Computed values

When Sr₂TiSnO₆ in No. 123 (at 4 GPa) is calculated with PBEsol, the cell volume per atom is 12.3 Å³ per atom.